Simulation summary

[AM05] RhGe (space group Pnma): DOS within ~0.4 eV of EF = 0.475 states/eV per atom
[DFT (r2SCAN)] BaSrHgSn (space group P4/mmm), 2 + 2 superlattice: DOS within ~0.4 eV of EF = 0.466 states/eV per atom
[DFT (r2SCAN)] MnPd2Si (space group Cmcm): DOS within ~0.4 eV of EF = 0.303 states/eV per atom, spin polarization near EF = -8.31 %, highest spin magnetic moment among all atomic sites = 4.038 Bohr magnetons
[DFT (PBEsol)] Hf3Nb3Si2 (space group R-3), 2:2 superlattice: DOS within ~0.4 eV of EF = 1.011 states/eV per atom
[MVS] Ba2CuZn4Ge3 (space group P-4m2): DOS within ~0.4 eV of EF = 0.301 states/eV per atom
[hybrid DFT (HSE06)] Y4AgAuMg2 (space group P4/mmm), 1 + 1 superlattice: DOS within ~0.4 eV of EF = 0.610 states/eV per atom
[DFT (PBEsol)] TaCoIr (space group Pmma), 2:2 superlattice: DOS within ~0.4 eV of EF = 0.632 states/eV per atom
[DFT (r2SCAN)] GeSiC (space group I-4m2): DOS within ~0.4 eV of EF = 0.110 states/eV per atom
[HSEsol] IrIn4 (space group Fmmm): DOS within ~0.4 eV of EF = 0.494 states/eV per atom
[MGGAC] TaNbNi3 (space group P4mm), 1 + 1 superlattice: DOS within ~0.4 eV of EF = 0.547 states/eV per atom
[MGGAC] ZrTa3Al2 (space group Fmm2): DOS within ~0.4 eV of EF = 0.483 states/eV per atom
[r2SCAN+rVV10] FePtNiCu (space group I-4m2): DOS within ~0.4 eV of EF = 0.450 states/eV per atom, spin polarization near EF = -42.66 %, highest spin magnetic moment among all atomic sites = 3.265 Bohr magnetons
[DFT (PBEsol)] ordered ZrIn0.5Al0.5 (space group Cmmm): DOS within ~0.4 eV of EF = 0.714 states/eV per atom
[PBEsol+SOC] Ba2Mg4CoPt (space group Amm2), 1:1 superlattice: DOS within ~0.4 eV of EF = 0.794 states/eV per atom, highest spin magnetic moment among all atomic sites = 0.353 Bohr magnetons, max. abs. orbital moment on a single atom = 0.036 Bohr magnetons
[PBEsol+SOC] Mn2Co4SiGe (space group P4/mmm), 1:1 superlattice: DOS within ~0.4 eV of EF = 0.401 states/eV per atom, highest spin magnetic moment among all atomic sites = 3.043 Bohr magnetons, max. abs. orbital moment on a single atom = 0.027 Bohr magnetons
[DFT (r2SCAN)] La2Ir3NiAs2P2 (space group P2), 2:2 superlattice: DOS within ~0.4 eV of EF = 0.549 states/eV per atom